PbSrTi2O6 (P4/mmm)
functional: r2SCAN meta-GGA
unit cell dimension a: 3.925 Å
unit-cell parameter c: 7.858 Å
volumetric mass density: 6.673 g/cm³
nearest-neighbor distance averaged over all atoms: 2.121 Å
shortest O–neighbor distance in the first coordination shell: 1.952 Å
longest O bond length in the first coordination shell: 1.977 Å